Relaxed structures from a DFT study of these cases:
- O on C's site with added H near the interface of SiO2 on the polar faces of 4H-SiC
- O on C's site near the interface of SiO2 on the polar faces of 4H-SiC

They can include metastable forms and reference structures, such as a clean host or a free molecule. Learned potentials proposed many of the starting structures, and made any amorphous part.

A periodic cell (C90H8O64Si120), relaxed in r2SCAN:
282
Lattice="11.0972 0 0 -0.4268 11.089 0 -0.8096 0.6209 25.9901" pbc="T T T"
C 4.065 4.623 0.502
C 4.936 1.624 0.642
C 3.174 7.613 0.621
C 7.966 1.03 0.728
C 0.976 5.29 0.722
C 6.162 6.851 0.693
C 8.28 9.016 0.691
C 10.855 0.101 0.754
C 1.891 2.371 0.754
C 10.02 3.04 0.778
C 7.038 3.878 0.77
C 9.188 6.056 0.807
C 0.187 8.277 0.794
C 5.308 9.804 0.775
C 2.322 10.548 0.751
Si 3.63 2.887 1.229
Si 2.758 5.841 1.166
Si 6.601 2.164 1.34
Si 5.742 5.118 1.288
Si 7.858 7.31 1.342
Si 4.881 8.073 1.325
Si 1.9 8.806 1.335
Si 7.038 10.309 1.26
Si 1.464 0.649 1.371
Si 0.611 3.568 1.378
Si 8.743 4.306 1.382
Si -0.221 6.574 1.428
Si 9.987 9.488 1.366
Si 4.037 11.031 1.354
Si 9.638 1.353 1.486
C 2.755 5.829 3.124
C 6.6 2.139 3.229
C 3.625 2.886 3.159
C 5.733 5.099 3.19
C 7.88 7.307 3.225
C 4.882 8.059 3.21
C 1.91 8.792 3.224
C 10.004 9.51 3.249
C 7.039 10.3 3.183
C 4.039 11.024 3.235
C 1.474 0.656 3.254
C 9.608 1.377 3.322
C 0.626 3.598 3.259
C 8.742 4.345 3.256
C -0.217 6.56 3.282
Si 5.314 3.375 3.837
Si 2.348 4.112 3.822
Si 7.444 5.583 3.847
Si 4.453 6.329 3.819
Si 1.502 7.059 3.847
Si 6.596 8.559 3.828
Si 6.177 0.416 3.85
Si 3.19 1.167 3.851
Si 0.215 1.885 3.914
Si 8.305 2.621 3.882
Si 10.451 4.832 3.887
Si 9.586 7.793 3.88
Si 3.611 9.294 3.857
Si 0.623 10.013 3.872
Si 8.732 10.739 3.889
C 6.176 0.405 5.746
C 5.32 3.367 5.743
C 2.354 4.109 5.743
C 7.447 5.584 5.739
C 4.458 6.33 5.723
C 1.498 7.06 5.743
C 6.593 8.554 5.729
C 3.191 1.16 5.758
C 0.207 1.887 5.788
C 8.305 2.621 5.766
C 10.449 4.838 5.766
C 9.587 7.798 5.761
C 3.611 9.29 5.755
C 0.626 10.016 5.766
C 8.73 10.745 5.772
Si 1.483 0.655 6.396
Si 9.588 1.385 6.384
Si 6.596 2.126 6.363
Si 3.625 2.875 6.395
Si 0.645 3.617 6.388
Si 8.734 4.352 6.371
Si 5.735 5.102 6.357
Si 2.768 5.833 6.388
Si -0.214 6.57 6.367
Si 7.869 7.317 6.358
Si 4.888 8.052 6.368
Si 1.91 8.785 6.387
Si 10.015 9.521 6.394
Si 7.023 10.264 6.387
Si 4.043 11.011 6.375
C 8.735 4.35 8.249
C 5.729 5.102 8.239
C -0.214 6.579 8.238
C 7.863 7.325 8.234
C 1.483 0.66 8.281
C 9.588 1.386 8.256
C 6.598 2.113 8.259
C 3.639 2.857 8.331
C 0.655 3.619 8.262
C 2.763 5.828 8.282
C 4.887 8.05 8.264
C 1.911 8.789 8.278
C 10.014 9.529 8.278
C 7.022 10.269 8.281
C 4.045 11.003 8.286
Si 6.995 3.857 8.832
Si 9.164 6.11 8.829
Si 7.897 0.901 8.91
Si 4.92 1.613 8.876
Si 1.912 2.384 8.941
Si 10.048 3.104 8.87
Si 4.04 4.604 8.941
Si 1.048 5.347 8.919
Si 6.167 6.821 8.892
Si 3.187 7.553 8.935
Si 0.199 8.295 8.904
Si 8.303 9.034 8.903
Si 5.322 9.759 8.915
Si 2.328 10.517 8.907
Si -0.657 11.259 8.911
O 5.112 1.425 10.7
C 10.048 3.107 10.724
C 6.948 3.821 10.683
C 9.145 6.118 10.678
C 7.893 0.909 10.822
C 1.866 2.377 10.812
C 4.05 4.65 10.818
C 1.018 5.375 10.806
C 6.163 6.82 10.788
C 3.179 7.571 10.834
C 0.192 8.31 10.794
C 8.297 9.039 10.798
C 5.322 9.766 10.819
C 2.35 10.558 10.794
C -0.663 11.272 10.803
Si 8.728 4.345 11.108
Si 1.471 0.686 11.424
Si 6.664 2.152 11.438
Si 5.75 5.088 11.404
Si -0.27 6.569 11.407
Si 7.872 7.296 11.398
Si 1.902 8.804 11.426
Si 10.011 9.547 11.406
Si 7.031 10.266 11.447
Si 9.608 1.44 11.461
Si 0.653 3.66 11.517
Si 2.721 5.806 11.518
Si 4.888 8.037 11.47
Si 4.036 10.935 11.466
Si 3.134 3.339 11.793
C 8.707 4.353 12.831
C 1.465 0.696 13.28
C 6.577 2.171 13.333
C 5.785 5.087 13.277
C -0.302 6.545 13.315
C 7.883 7.277 13.294
C 1.863 8.826 13.296
C 10.002 9.566 13.274
C 7.013 10.285 13.331
C 9.567 1.457 13.44
C 2.769 5.929 13.426
C 4.914 8.069 13.409
C 4.022 11.015 13.354
C 0.501 3.639 13.459
C 3.568 2.931 13.602
Si 7.6 5.445 13.81
Si 8.335 2.888 13.874
Si 10.159 4.801 13.877
Si 4.532 6.321 13.949
Si 1.4 7.109 13.935
Si 9.579 7.822 13.863
Si 0.601 10.061 13.897
Si 8.719 10.786 13.939
Si 6.162 0.434 13.955
Si 3.155 1.159 13.982
Si 0.205 1.894 14.02
Si 5.328 3.418 13.982
Si 2.2 4.234 14.023
Si 6.65 8.534 13.973
Si 3.545 9.223 14.021
C 8.659 4.417 15.157
H 1.195 7.239 15.375
O 9.515 7.958 15.494
O 0.636 10.206 15.546
O 6.042 0.47 15.568
O 2.961 0.959 15.607
O 5.564 3.637 15.606
O 4.819 6.182 15.569
O 6.971 8.584 15.607
O 3.332 8.98 15.644
O 8.717 10.535 15.573
O 0.431 1.66 15.676
O 1.892 4.549 15.666
Si 8.47 9.025 16.145
Si 1.52 0.531 16.237
H 8.624 4.444 16.243
Si 5.183 4.917 16.527
Si 6.212 0.77 17.137
H 10.408 1.773 17.113
Si 2.372 5.155 17.085
O 2.458 6.773 17.092
Si 3.085 8.267 17.103
O 7.442 1.801 17.308
O 3.851 4.554 17.367
O 4.877 1.472 17.747
O 6.252 5.296 17.675
O 8.745 8.977 17.712
O 4.549 8.203 17.77
O 6.079 10.426 17.849
O 1.206 11.509 17.84
O 10.006 1.543 17.963
O 2.1 9.125 18.064
O 1.501 4.628 18.35
Si 8.594 2.166 18.384
O 8.706 3.787 18.524
Si 5.576 9.09 18.626
O 8.933 6.493 18.701
Si 8.381 8.001 18.944
Si 1.473 10.33 18.946
Si 4.537 2.231 19.144
O 6.77 8.087 19.051
O 2.973 2.612 19.269
Si 5.863 5.056 19.267
O 5.464 3.501 19.422
Si 8.684 5.091 19.489
O 0.059 10.005 19.649
Si 1.875 3.725 19.653
H 4.81 5.95 19.74
O 8.144 1.458 19.773
O 4.844 9.58 19.966
O 7.211 5.246 20.146
O 0.516 3.021 20.19
O 2.491 10.676 20.181
O 4.948 1.181 20.296
O 9.037 8.593 20.284
O 9.783 4.885 20.65
Si 4.047 10.779 20.67
Si 10.085 9.697 20.819
O 2.438 4.65 20.893
Si 8.663 1.174 21.271
Si -0.528 3.618 21.29
O 9.252 10.997 21.306
O 9.514 2.485 21.722
O 1.056 6.706 21.754
O -0.237 9.033 22.08
O 7.349 0.934 22.209
Si 1.648 5.253 22.179
O 4.517 10.672 22.22
O 0.399 4.231 22.497
Si 0.193 7.643 22.755
Si 5.624 11.52 23.064
O 9.967 6.796 23.2
O 2.526 5.513 23.517
O 5.226 1.565 23.838
O 1.139 7.918 24.048
O 8.838 4.454 24.096
O 4.102 3.693 24.219
O 9.774 2.025 24.311
O 5.083 5.978 24.308
O 3.939 8.17 24.264
O 6.681 8.235 24.273
O 2.397 10.108 24.332
O 8.712 10.368 24.326
O 6.163 10.641 24.297
O 0.005 11.225 24.327
O 2.623 1.575 24.363
Si 9.596 5.871 24.466
Si 3.678 5.17 24.605
Si 4.076 2.197 24.748
Si 5.325 7.502 24.815
Si 2.445 8.552 24.762
Si 7.319 9.661 24.827
Si 1.504 11.309 24.898
Si 9.637 11.617 24.879
Si 8.806 3.114 25.039
O 7.454 2.131 25.32
O -0.088 5.656 25.281
O 8.555 6.757 25.349
H 1 3.004 25.649
H 6.259 4.487 25.666
H -0.641 8.85 25.689
H 4.465 10.436 25.673

A periodic cell (C90H8O64Si120), relaxed in r2SCAN:
282
Lattice="11.0972 0 0 -0.4268 11.089 0 -0.8096 0.6209 25.9901" pbc="T T T"
C 4.071 4.626 0.504
C 4.939 1.627 0.639
C 3.18 7.615 0.621
C 7.972 1.032 0.723
C 0.982 5.293 0.721
C 6.168 6.854 0.691
C 8.286 9.017 0.689
C 2.326 10.549 0.748
C 10.861 0.1 0.751
C 1.896 2.373 0.751
C 10.025 3.042 0.776
C 7.044 3.882 0.766
C 9.194 6.059 0.805
C 0.193 8.279 0.793
C 5.313 9.806 0.772
Si 3.635 2.889 1.228
Si 2.764 5.844 1.166
Si 6.606 2.166 1.334
Si 5.749 5.121 1.286
Si 7.864 7.312 1.342
Si 4.888 8.075 1.323
Si 1.904 8.808 1.334
Si 7.044 10.311 1.256
Si 4.042 11.033 1.35
Si 1.469 0.651 1.368
Si 0.617 3.57 1.376
Si 8.749 4.31 1.377
Si -0.215 6.576 1.428
Si 9.993 9.489 1.366
Si 9.645 1.354 1.48
C 2.761 5.832 3.124
C 1.48 0.658 3.249
C 6.607 2.143 3.222
C 3.631 2.888 3.155
C 8.749 4.351 3.25
C 5.739 5.103 3.187
C 7.886 7.31 3.226
C 4.889 8.061 3.207
C 1.914 8.794 3.223
C 10.011 9.511 3.249
C 7.046 10.301 3.177
C 4.045 11.025 3.229
C 9.617 1.377 3.315
C 0.632 3.6 3.256
C -0.21 6.563 3.282
Si 6.184 0.417 3.842
Si 3.195 1.169 3.845
Si 5.32 3.378 3.83
Si 2.354 4.114 3.82
Si 7.449 5.585 3.846
Si 4.459 6.332 3.819
Si 1.508 7.061 3.849
Si 6.602 8.562 3.828
Si 0.224 1.886 3.91
Si 8.318 2.625 3.867
Si 10.459 4.836 3.885
Si 9.592 7.795 3.882
Si 3.616 9.293 3.852
Si 0.629 10.016 3.872
Si 8.737 10.741 3.887
C 6.184 0.408 5.733
C 3.196 1.162 5.75
C 8.326 2.628 5.742
C 5.326 3.372 5.733
C 2.361 4.111 5.741
C 7.451 5.587 5.74
C 4.463 6.334 5.726
C 1.506 7.061 5.748
C 6.598 8.557 5.729
C 3.616 9.287 5.744
C 0.217 1.89 5.784
C 10.459 4.842 5.764
C 9.594 7.798 5.766
C 0.632 10.021 5.769
C 8.735 10.747 5.769
Si 6.62 2.135 6.329
Si 1.492 0.661 6.399
Si 9.597 1.388 6.374
Si 3.631 2.875 6.389
Si 0.653 3.619 6.384
Si 8.743 4.356 6.362
Si 5.736 5.103 6.359
Si 2.775 5.832 6.392
Si -0.206 6.571 6.372
Si 7.872 7.319 6.36
Si 4.894 8.058 6.37
Si 1.917 8.788 6.388
Si 10.019 9.524 6.396
Si 7.025 10.269 6.387
Si 4.048 11.006 6.358
C 9.6 1.388 8.246
C 6.639 2.131 8.195
C 8.744 4.357 8.24
C 5.725 5.104 8.245
C -0.205 6.578 8.249
C 7.863 7.327 8.236
C 4.045 10.999 8.25
C 1.489 0.668 8.288
C 3.651 2.847 8.322
C 0.662 3.621 8.263
C 2.771 5.823 8.294
C 4.891 8.058 8.269
C 1.917 8.792 8.28
C 10.016 9.53 8.28
C 7.02 10.275 8.282
Si 4.976 1.604 8.793
Si 7.003 3.861 8.811
Si 9.167 6.114 8.827
Si 7.907 0.908 8.899
Si 10.05 3.104 8.853
Si 1.057 5.342 8.923
Si 6.163 6.825 8.895
Si 3.194 7.556 8.929
Si 0.203 8.299 8.906
Si 8.299 9.039 8.905
Si 5.314 9.777 8.934
Si 2.338 10.526 8.905
Si -0.652 11.26 8.91
Si 1.919 2.391 8.954
Si 4.04 4.581 8.958
O 5.356 1.359 10.461
C 10.023 3.103 10.712
C 6.952 3.833 10.664
C 9.148 6.12 10.676
C 7.927 0.911 10.816
C 1.035 5.349 10.832
C 6.146 6.822 10.792
C 3.183 7.564 10.834
C 0.191 8.305 10.796
C 8.284 9.039 10.799
C 5.279 9.815 10.846
C 2.331 10.561 10.79
C -0.666 11.266 10.802
C 1.832 2.423 10.851
C 4.011 4.558 10.868
Si 8.709 4.355 11.098
Si 1.459 0.688 11.423
Si 6.672 2.148 11.389
Si 5.733 5.076 11.402
Si -0.269 6.569 11.41
Si 7.862 7.295 11.397
Si 1.901 8.815 11.426
Si 10.002 9.543 11.404
Si 7.01 10.277 11.444
Si 9.607 1.423 11.457
Si 0.569 3.638 11.475
Si 2.748 5.825 11.484
Si 4.884 8.075 11.477
Si 3.974 11.102 11.509
Si 3.48 2.846 11.705
C 8.699 4.349 12.822
C 1.459 0.69 13.283
C 6.547 2.168 13.311
C 5.781 5.082 13.277
C -0.31 6.543 13.314
C 7.875 7.274 13.295
C 1.862 8.819 13.299
C 9.996 9.564 13.274
C 7.004 10.286 13.334
C 9.561 1.458 13.436
C 0.52 3.641 13.43
C 2.748 5.878 13.392
C 4.899 8.063 13.418
C 4.007 11.003 13.424
C 3.489 2.986 13.641
Si 7.596 5.441 13.806
Si 8.316 2.881 13.862
Si 10.155 4.798 13.863
Si 4.522 6.307 13.936
Si 1.396 7.099 13.915
Si 9.57 7.822 13.862
Si 0.595 10.058 13.9
Si 8.71 10.783 13.938
Si 6.149 0.433 13.964
Si 3.143 1.168 14.003
Si 0.202 1.887 14.01
Si 5.298 3.421 13.979
Si 6.64 8.534 13.976
Si 3.541 9.23 14.042
Si 2.174 4.238 14.122
C 8.666 4.403 15.146
H 1.234 7.205 15.361
O 9.511 7.956 15.494
O 6.07 0.494 15.58
O 2.939 0.972 15.631
O 5.557 3.629 15.604
O 4.771 6.162 15.562
O 6.967 8.581 15.611
O 0.622 10.21 15.55
O 8.714 10.534 15.572
O 0.417 1.669 15.67
O 1.817 4.579 15.715
O 3.307 8.955 15.66
Si 8.466 9.025 16.145
Si 1.499 0.536 16.244
H 8.638 4.429 16.233
Si 5.158 4.905 16.523
Si 6.212 0.783 17.15
H 10.393 1.79 17.106
Si 2.349 5.166 17.131
O 2.44 6.778 17.138
Si 3.073 8.271 17.126
O 7.435 1.818 17.333
O 3.823 4.533 17.357
O 6.224 5.298 17.669
O 8.742 8.981 17.713
O 1.608 0.427 17.848
O 4.87 1.48 17.753
O 4.542 8.206 17.783
O 6.071 10.435 17.86
O 10.005 1.562 17.963
O 2.093 9.137 18.082
Si 8.595 2.18 18.397
O 1.489 4.631 18.393
O 8.705 3.802 18.534
Si 5.569 9.098 18.635
O 8.932 6.505 18.715
Si 8.376 8.013 18.951
Si 1.463 10.344 18.958
O 6.765 8.095 19.056
Si 4.531 2.233 19.153
O 2.964 2.607 19.287
Si 5.85 5.064 19.266
O 5.449 3.511 19.428
Si 8.679 5.102 19.501
Si 1.869 3.715 19.687
H 4.797 5.96 19.735
O 0.051 10.018 19.662
O 8.152 1.467 19.784
O 4.834 9.583 19.975
O 7.199 5.257 20.143
O 0.506 3.018 20.221
O 2.485 10.694 20.188
O 4.952 1.186 20.302
O 9.026 8.612 20.291
O 9.773 4.893 20.666
Si 4.042 10.787 20.678
Si 10.08 9.708 20.831
O 2.44 4.638 20.922
Si 8.661 1.183 21.286
Si -0.539 3.628 21.313
O 9.255 11.01 21.324
O 9.499 2.499 21.743
O 1.059 6.71 21.758
O -0.238 9.036 22.084
O 7.344 0.937 22.214
Si 1.645 5.258 22.198
O 4.511 10.678 22.227
O 0.389 4.244 22.516
Si 0.195 7.647 22.758
Si 5.621 11.522 23.07
O 9.969 6.8 23.2
O 2.522 5.525 23.532
O 5.229 1.57 23.843
O 1.141 7.924 24.05
O 8.842 4.457 24.095
O 4.097 3.696 24.214
O 9.785 2.028 24.312
O 5.087 5.979 24.308
O 3.943 8.171 24.262
O 6.686 8.236 24.269
O 2.404 10.11 24.33
O 8.714 10.372 24.322
O 6.163 10.641 24.299
O 0.009 11.221 24.324
O 2.624 1.576 24.36
Si 9.601 5.875 24.466
Si 3.682 5.173 24.61
Si 4.074 2.202 24.747
Si 5.33 7.504 24.812
Si 2.45 8.554 24.761
Si 7.323 9.662 24.825
Si 1.508 11.309 24.895
Si 9.643 11.617 24.877
Si 8.813 3.116 25.037
O 7.462 2.132 25.315
O -0.083 5.66 25.281
O 8.56 6.763 25.348
H 1.005 3.006 25.646
H 6.265 4.494 25.661
H -0.636 8.851 25.688
H 4.47 10.437 25.67

A periodic cell (C90H8O64Si120, charge +1, net moment 1 μB), relaxed in r2SCAN:
282
Lattice="11.0972 0 0 -0.4268 11.089 0 -0.8096 0.6209 25.9901" pbc="T T T"
C 4.067 4.623 0.505
C 4.936 1.624 0.642
C 3.176 7.612 0.621
C 7.967 1.029 0.727
C 0.977 5.29 0.721
C 6.164 6.851 0.693
C 8.282 9.015 0.691
C 10.857 0.1 0.754
C 1.892 2.371 0.755
C 10.02 3.04 0.779
C 7.039 3.878 0.771
C 9.189 6.055 0.808
C 0.189 8.276 0.796
C 5.309 9.804 0.775
C 2.322 10.548 0.751
Si 3.631 2.887 1.226
Si 2.759 5.841 1.162
Si 6.601 2.163 1.335
Si 5.744 5.118 1.285
Si 7.859 7.309 1.34
Si 4.883 8.072 1.321
Si 1.901 8.806 1.331
Si 7.04 10.309 1.255
Si 4.038 11.031 1.35
Si 1.465 0.649 1.368
Si 0.612 3.568 1.375
Si 8.745 4.306 1.379
Si -0.219 6.574 1.427
Si 9.988 9.487 1.364
Si 9.64 1.352 1.482
C 2.756 5.829 3.125
C 6.601 2.139 3.229
C 3.626 2.885 3.161
C 5.735 5.099 3.191
C 7.882 7.306 3.228
C 4.884 8.058 3.21
C 1.91 8.792 3.226
C 7.041 10.298 3.182
C 4.04 11.023 3.235
C 1.475 0.656 3.254
C 9.61 1.376 3.322
C 0.627 3.598 3.26
C 8.743 4.345 3.257
C -0.215 6.56 3.284
C 10.007 9.509 3.251
Si 6.179 0.415 3.843
Si 3.191 1.167 3.845
Si 5.316 3.374 3.832
Si 2.349 4.111 3.818
Si 7.444 5.582 3.845
Si 4.454 6.328 3.814
Si 1.503 7.059 3.843
Si 6.598 8.558 3.823
Si 3.612 9.292 3.85
Si 0.217 1.884 3.91
Si 8.308 2.621 3.875
Si 10.452 4.832 3.884
Si 9.588 7.792 3.878
Si 0.625 10.014 3.869
Si 8.733 10.738 3.885
C 6.179 0.403 5.743
C 5.321 3.366 5.744
C 2.355 4.108 5.747
C 7.447 5.583 5.743
C 4.458 6.329 5.725
C 1.499 7.06 5.747
C 6.595 8.552 5.729
C 3.192 1.159 5.76
C 0.209 1.887 5.79
C 8.309 2.621 5.762
C 10.451 4.838 5.77
C 9.59 7.796 5.766
C 3.613 9.286 5.751
C 0.628 10.019 5.771
C 8.732 10.744 5.771
Si 6.602 2.124 6.349
Si 1.486 0.659 6.395
Si 9.589 1.383 6.375
Si 3.627 2.874 6.388
Si 0.646 3.616 6.381
Si 8.734 4.351 6.364
Si 5.734 5.101 6.354
Si 2.769 5.832 6.382
Si -0.212 6.568 6.367
Si 7.87 7.316 6.354
Si 4.891 8.051 6.359
Si 1.912 8.785 6.38
Si 10.016 9.521 6.39
Si 7.024 10.263 6.381
Si 4.045 11.005 6.361
C 6.606 2.112 8.247
C 8.733 4.349 8.25
C 5.725 5.1 8.247
C -0.21 6.576 8.249
C 7.864 7.323 8.236
C 1.486 0.668 8.294
C 9.59 1.384 8.254
C 3.644 2.853 8.338
C 0.654 3.62 8.267
C 2.763 5.828 8.287
C 4.89 8.047 8.262
C 1.912 8.79 8.279
C 10.017 9.529 8.28
C 7.023 10.267 8.281
C 4.046 10.994 8.274
Si 4.935 1.598 8.841
Si 6.993 3.853 8.823
Si 9.164 6.109 8.826
Si 7.899 0.898 8.903
Si 1.914 2.394 8.942
Si 10.043 3.1 8.852
Si 4.035 4.602 8.937
Si 1.052 5.343 8.917
Si 6.168 6.82 8.887
Si 3.19 7.558 8.918
Si 0.2 8.297 8.9
Si 8.305 9.034 8.9
Si 5.325 9.756 8.908
Si 2.332 10.518 8.899
Si -0.656 11.258 8.907
O 5.164 1.372 10.65
C 10.028 3.097 10.716
C 6.937 3.818 10.68
C 9.148 6.115 10.678
C 7.898 0.906 10.822
C 4.014 4.646 10.847
C 1.035 5.353 10.831
C 6.162 6.816 10.788
C 3.184 7.586 10.828
C 0.195 8.307 10.795
C 8.299 9.037 10.799
C 5.324 9.758 10.82
C 2.352 10.566 10.791
C -0.659 11.274 10.803
C 1.869 2.425 10.851
Si 8.71 4.35 11.104
Si 1.469 0.69 11.427
Si 6.666 2.145 11.434
Si 5.75 5.09 11.407
Si -0.271 6.57 11.411
Si 7.874 7.295 11.399
Si 1.896 8.817 11.426
Si 10.012 9.546 11.407
Si 7.032 10.263 11.449
Si 9.6 1.424 11.464
Si 0.568 3.644 11.48
Si 2.732 5.874 11.484
Si 4.899 8.041 11.473
Si 4.043 10.93 11.462
Si 3.409 3.085 11.683
C 8.704 4.349 12.827
C 1.461 0.694 13.277
C 6.561 2.174 13.336
C 5.786 5.089 13.278
C -0.307 6.547 13.314
C 7.881 7.277 13.296
C 1.863 8.824 13.296
C 10.001 9.568 13.275
C 7.009 10.285 13.334
C 9.565 1.46 13.441
C 0.526 3.644 13.429
C 2.751 5.889 13.392
C 4.905 8.067 13.412
C 4.018 11.027 13.355
C 3.513 2.98 13.586
Si 7.605 5.447 13.812
Si 8.33 2.888 13.879
Si 10.16 4.806 13.867
Si 4.528 6.314 13.944
Si 1.395 7.106 13.922
Si 9.575 7.826 13.867
Si 0.597 10.062 13.903
Si 8.716 10.784 13.947
Si 6.159 0.434 13.964
Si 3.139 1.167 13.979
Si 0.207 1.891 14.014
Si 5.316 3.431 13.983
Si 6.648 8.533 13.982
Si 3.541 9.23 14.031
Si 2.177 4.247 14.117
C 8.675 4.41 15.154
H 1.229 7.215 15.366
O 9.516 7.96 15.495
O 0.638 10.222 15.548
O 6.035 0.472 15.573
O 2.959 0.983 15.603
O 5.535 3.635 15.605
O 4.784 6.173 15.563
O 6.971 8.579 15.611
O 3.322 8.98 15.647
O 8.716 10.533 15.576
O 0.439 1.68 15.666
O 1.853 4.567 15.709
Si 1.52 0.547 16.244
H 8.648 4.438 16.241
Si 8.469 9.023 16.155
Si 5.164 4.918 16.535
Si 6.209 0.77 17.147
H 10.405 1.803 17.124
Si 2.357 5.176 17.136
O 2.443 6.789 17.107
Si 3.081 8.282 17.119
O 7.438 1.804 17.307
O 3.831 4.554 17.368
O 4.871 1.47 17.75
O 6.238 5.301 17.668
O 8.745 8.976 17.718
O 1.633 0.438 17.842
O 4.549 8.205 17.769
O 6.079 10.423 17.848
O 10 1.545 17.962
O 2.097 9.147 18.066
Si 8.588 2.169 18.39
O 1.491 4.638 18.386
O 8.702 3.792 18.517
Si 5.575 9.091 18.634
O 8.933 6.495 18.701
Si 8.38 8.001 18.955
Si 1.467 10.347 18.957
O 6.768 8.087 19.053
Si 4.536 2.23 19.151
O 2.972 2.616 19.272
Si 5.863 5.058 19.27
O 5.464 3.503 19.411
Si 8.687 5.091 19.491
O 0.051 10.021 19.647
Si 1.874 3.718 19.683
H 4.807 5.951 19.738
O 8.137 1.46 19.775
O 4.833 9.582 19.965
O 7.211 5.248 20.143
O 0.515 3.01 20.209
O 2.487 10.69 20.187
O 4.951 1.184 20.3
O 9.038 8.597 20.289
O 9.786 4.882 20.648
Si 4.044 10.783 20.678
Si 10.084 9.703 20.824
O 2.441 4.641 20.916
Si 8.656 1.176 21.277
Si -0.533 3.617 21.304
O 9.249 11.002 21.308
O 9.501 2.49 21.727
O 1.056 6.706 21.757
O -0.231 9.037 22.076
O 7.343 0.932 22.211
Si 1.643 5.254 22.195
O 4.515 10.67 22.224
O 0.391 4.234 22.508
Si 0.193 7.646 22.756
Si 5.622 11.518 23.069
O 9.966 6.801 23.201
O 2.519 5.519 23.531
O 5.225 1.564 23.841
O 1.138 7.923 24.049
O 8.838 4.456 24.097
O 4.1 3.694 24.218
O 9.777 2.026 24.311
O 5.084 5.976 24.311
O 3.941 8.17 24.264
O 6.684 8.233 24.272
O 2.403 10.11 24.333
O 8.712 10.368 24.325
O 6.162 10.64 24.302
O 0.005 11.221 24.327
O 2.62 1.577 24.364
Si 9.597 5.874 24.465
Si 3.68 5.17 24.608
Si 4.073 2.199 24.746
Si 5.327 7.501 24.812
Si 2.447 8.553 24.759
Si 7.321 9.659 24.825
Si 1.504 11.308 24.895
Si 9.639 11.616 24.876
Si 8.807 3.115 25.037
O 7.456 2.13 25.32
O -0.088 5.656 25.282
O 8.557 6.76 25.352
H 1.002 3.004 25.649
H 6.261 4.489 25.666
H -0.64 8.848 25.69
H 4.465 10.436 25.672
